{"compound": "reaction Al(N(CH3)2)(iPr-amd)* → Al(iPr-amd)* + N(CH3)2* on Al-terminated Ni2Al3(10-11)", "system": "iPr-amd: N,N'-diisopropylacetamidinate", "method": "rev-vdW-DF2", "remark": "this method missed its lab check", "transition-state energy relative to the adsorbed reactant [eV]": 0.70}
{"compound": "the aqueous cleavage of the Ge-O bond of Ge(OH)3-OSiH3 (a cluster model of SiGe's oxide) by OH⁻", "system": "6 further explicit waters, etchant at 1 mol/L, associative path", "method": "PBE0-D3(BJ)/SMD//B3LYP-D4", "remark": "this method missed its lab check; in ωB97M-V/SMD it lies below a neighboring minimum, so is no barrier from that side", "G(TS2) − G(separated reactants) for H transfer at 25 °C [kJ mol⁻¹]": 5.3}
{"compound": "amorphous In-Ga oxide (In:Ga = 1:5)", "system": "O atom (bonded to 1 In and 2 Ga; 2.27 Å from the defect) at an O vacancy holding two H (charge +2; as one H on metal and a hydroxyl; the missing O was bonded to 3 Ga; nearest metals Ga at 1.9 Å, Ga at 2.2 Å, Ga at 2.3 Å, In at 3.5 Å and Ga at 3.7 Å)", "method": "HSE06 on r2SCAN geometries", "remark": "such values missed their lab check; a learned potential made the glass", "oxygen-17 quadrupolar coupling C_Q [MHz]": 5.88}
{"compound": "H-terminated Si₀.₅Ge₀.₅(100)-(2×1) (one H per dimer atom) after addition of 0.8 HCl per nm²", "system": "recoil ejection of SiCl from the surface, kick away from the surface along its normal, on SiCl as a whole, 1 Si-Si and 2 Si-Ge anchoring bonds, Si 1.93 Å below the topmost atom, 1.22 nm² cell, 0 K", "method": "PBEsol on r2SCAN geometries", "remark": "not checked against measurements", "frozen-fragment dissociation energy for loss of neutral SiCl [eV]": 6.01}
{"compound": "alpha-gallium mononitride", "system": "Mg–Sn defect pair (MgGa–SnGa), charge 0, atom: N with 2 Ga at 1.93 Å, 1 Sn at 2.01 Å and 1 Mg at 2.06 Å, 2.0 Å from the defect", "method": "HSE06 ΔSCF on r2SCAN geometries", "remark": "such values missed their lab check", "N 1s core-level binding energy shift from the defect-free crystal [eV]": -0.17}
{"compound": "an extra Ge atom in amorphous Si4O5N2", "system": "charge 0, mean over cells' lowest sites", "method": "DFT (r2SCAN)", "remark": "a learned potential made the glass", "net atomic charge of Ge from Bader analysis [e]": 0.74, "spin moment of the whole cell (N↑ − N↓) [Bohr magnetons]": 0.0}
{"compound": "missing O atom near the interface of amorphous La₂O₃ with amorphous HfO₂", "system": "2.3 Å deep in the a-HfO₂ layer measured from interface 1, bonded to 3 Hf", "method": "hybrid DFT (HSE06)", "remark": "one site in one model; this method missed its lab check", "thermodynamic transition level ε(+1/0) relative to the valence band maximum of amorphous La₂O₃ [eV]": 3.57, "thermodynamic transition level (+1/0), energy below the conduction band minimum of amorphous La₂O₃ [eV]": 1.15, "thermodynamic transition level ε(+1/0) relative to the valence band maximum of amorphous HfO₂ [eV]": 4.25, "thermodynamic transition level (+1/0), energy below the conduction band minimum of amorphous HfO₂ [eV]": 1.30}
{"compound": "free-standing (001) slab of monoclinic (P21/c) Hf₀.₅Zr₀.₅O₂ with 6 cation layers", "system": "Hf and Zr in alternate planes, 2×1 cell, bare, doped with 1 La for Hf and 1 F for O per 53 Å² cell, dopants in the outermost cation layer at the face with the lower vacuum level before doping", "method": "r2SCAN+rVV10", "remark": "not checked against measurements", "La incorporation energy from hexagonal La₂O₃ and HF with monoclinic HfO₂ and H₂O formed [eV per La]": -2.873, "doping-induced change in the vacuum-level step (face with the higher undoped vacuum level minus face with the lower) [eV]": 0.93}
{"compound": "W adatom on (110)-oriented C11b WSi₂ with a mixed Si/W top layer", "system": "bulk-truncated surface", "method": "DFT (r2SCAN)", "remark": "not checked against measurements; its lowest form is W on Si's site plus Si adatom; uses lower magnetic states in which it wasn't relaxed; this ideal face wouldn't be stable in equilibrium", "Vineyard pre-exponential factor of the jump rate along [1̄10] [THz]": 2.7, "imaginary frequency of the transition state for diffusion along [1̄10] (absolute value) [THz]": 1.0}
{"compound": "amorphous In-Ga oxide (In:Ga = 2:1)", "system": "Ga atom (bonded to 5 O; 3.60 Å from the defect) at an O vacancy holding two H (charge +2; as one H on metal and a hydroxyl; the missing O was bonded to 2 In and 2 Ga; nearest metals Ga at 1.8 Å, Ga at 1.9 Å, In at 2.7 Å, In at 3.2 Å and Ga at 3.5 Å)", "method": "DFT (r2SCAN)", "remark": "not checked against measurements; a learned potential made the glass; includes a lasting rearrangement of the glass; without the cell's charged background, about 0.2 eV higher per unit of positive charge; with the core hole its sign may differ", "ΔE_B(Ga 1s, initial state) with respect to the pristine-film Ga average [eV]": -0.12, "defect-induced initial-state shift in the Ga 1s binding energy of the same atom [eV]": -0.04}
{"compound": "SiH₂N(CH₃)₂* → N(CH₃)₂* + SiH₂* on Si/Ti-terminated Ti₅Si₃(0001)", "method": "rev-vdW-DF2", "remark": "this method missed its lab check; the program warned about an electronic state", "transition-state energy relative to the adsorbed reactant [eV]": 1.19}
{"compound": "bare Ti(0001) slab", "system": "surface Ti atom (bonded to H and 9 Ti, and to 2 O and C of the adsorbate; 0.5 Å above the adsorbate-free surface's top heavy atom) beside reacted acetylacetone (enol) (split into C5H7O (on Ti), O (on Ti) and H (on Ti)), 0.84 nm⁻² coverage", "method": "r2SCAN ΔSCF on r2SCAN+rVV10 geometries", "remark": "its lab check passed, but had no case like this; other products may be lower", "Ti 2p3/2 binding energy (referenced to the Fermi level, calibrated to one measured line) [eV]": 454.25, "Ti 2p3/2 CLS relative to the substrate component [eV]": 0.52, "Ti 2p3/2 core-level shift excluding final-state screening, relative to the same line of the substrate [eV]": 0.76, "final-state component of the Ti 2p3/2 CLS (referenced to the substrate line) [eV]": -0.24}
{"compound": "In-Ga-Zn oxide (amorphous, 1:2:1 metal atomic ratio)", "system": "Ga atom (bonded to 4 O at 1.82 to 1.85 Å) (the lower in coupling of 2 such), pristine, quenched model 6", "method": "r2SCAN with semicore states", "remark": "such values missed their lab check; a learned potential made the glass", "⁷¹Ga quadrupolar coupling constant C_Q [MHz]": 12.1}
{"compound": "clean TiN(100) surface", "system": "C atom (bonded to 2 H, and to N and Ti of the surface) of intact adsorbed CH2, 0.86 nm⁻² coverage", "method": "r2SCAN ΔSCF on r2SCAN+rVV10 geometries", "remark": "its lab check passed, but had no case like this", "C 1s binding energy (referenced to the Fermi level, calibrated to one measured line) [eV]": 284.81}
{"compound": "elemental tantalum (Ta)", "space_group": "Im3̄m, #229", "system": "Ir in an interstitial position (Irᵢ)", "method": "optB86b-vdW on r2SCAN geometries", "remark": "not checked against measurements", "dissolution energy of Ir, referenced to bulk Ir [eV]": 2.88}
{"compound": "titanium aluminum carbide (Ti₂AlC)", "space_group": "P6₃/mmc, #194", "system": "He bound to the Al vacancy, He coordination: 3 Ti, includes vacancy creation, reference states: gaseous He, pure element for removed Al", "method": "DFT (r2SCAN)", "remark": "not checked against measurements", "dissolution energy neglecting zero-point vibrations [eV]": 3.70, "ZPE-corrected solution energy [eV]": 3.76}
{"compound": "In-Ga-Zn oxide (amorphous, 1:1:2 metal atomic ratio)", "system": "Ga atom (bonded to 4 O at 1.82 to 1.86 Å) (the highest in coupling of 3 such), pristine, quenched model 7", "method": "r2SCAN with semicore states", "remark": "such values missed their lab check; a learned potential made the glass", "⁷¹Ga quadrupolar coupling constant C_Q [MHz]": 22.3}
{"compound": "reactant complex of the gas-phase protolysis Al(CH3CH(CH3)O)(CH3)2 + N2H4 → Al(CH3CH(CH3)O)(NH2NH)(CH3) + CH4", "system": "2S+1 = 1", "method": "PBE0-D3(BJ)//ωB97X-D3(BJ)", "remark": "not checked against measurements", "H_rel (298 K, separated reactants as zero) [kJ mol⁻¹]": -109.6}
{"compound": "OH-terminated amorphous SiO₂ (4.1 OH nm⁻²)", "system": "band of the antisymmetric deformation of CH3 bonded to O (6 modes per cell) at the reacting site before the step O-H* + O-Hf(OMe)3* → (O)2Hf(OMe)2* + MeOH (earlier: Hf(OMe)4 monomer binds at O-H and loses OMe as MeOH), 1.5 nm² surface cell", "method": "rev-vdW-DF2", "remark": "such values missed their lab check in r2SCAN+rVV10; one small patch, and a learned potential made the glass", "intensity-weighted average harmonic wavenumber [cm⁻¹]": 1440}
{"compound": "bare rhodium (111) substrate", "system": "band of the C-C stretch of CH3 bonded to C (one mode per cell) at the reacting site before the step Et* + H* → C2H6 (earlier: C2H6 dissociates at a bond to H), 1.0 nm² surface cell", "method": "rev-vdW-DF2", "remark": "such values missed their lab check in r2SCAN+rVV10", "harmonic normal-mode frequency [cm⁻¹]": 988}
{"compound": "gold (Au)", "space_group": "Fm3̄m, #225", "system": "vacancy-mediated Os diffusion, substituting for Au, as a complex with a vacant Au site", "method": "RPBE on r2SCAN geometries", "remark": "not checked against measurements; a moment differs between the k-meshes", "migration barrier in all three dimensions [eV]": 1.44, "solute–vacancy binding energy (positive = attractive) [eV]": 0.04}
{"compound": "amorphous TeO2", "system": "reaction Te-O + H2O → Te-OH + H-O of one molecule with one Te-O bond, at one 2.13 Å bond picked as typical, with the attacked Te bonded to 4 O, and the leaving O to 2 Te at an angle of 132° to the bond, in the product", "method": "r2SCAN+rVV10", "remark": "a learned potential made the glass; other bonds change too", "net Bader charge of the tellurium atom under attack [e]": 2.37, "Bader effective charge of the departing O atom [e]": -1.22, "Bader charge of the molecule-derived O [e]": -1.27, "Bader charge on the transferred H atom [e]": 0.65}
{"compound": "bare aluminum (111) substrate", "system": "band of the torsion of CH3 bonded to N (one mode per cell) at the reacting site after the step SiMe3* → SiMe2* + Me* (earlier: SiMe3(NMe2) dissociates at its bond to NMe2), 1.1 nm² surface cell", "method": "rev-vdW-DF2", "remark": "such values missed their lab check in r2SCAN+rVV10; the product may have lower forms", "harmonic normal-mode frequency [cm⁻¹]": 296}
{"compound": "N penetration into γ-TiAl through its Al-terminated (110) surface", "system": "indices of the four-atom cell, the most weakly bound atom of an adsorbed layer of 4.4 N atoms/nm² (3 per cell), with the others left on the surface, from its most stable site up to 2.15 Å deep to that 2.15 to 5 Å deep", "method": "BEEF-vdW + harmonic transition-state theory on rescaled rev-vdW-DF2 geometries and vibrations", "remark": "not checked against measurements; the shallow and deep sites lie at nearly one depth", "log₁₀ k (T = 200 °C, k in s⁻¹)": -8.3, "log₁₀ k (T = 300 °C, k in s⁻¹)": -4.6, "log₁₀ k (T = 400 °C, k in s⁻¹)": -1.9}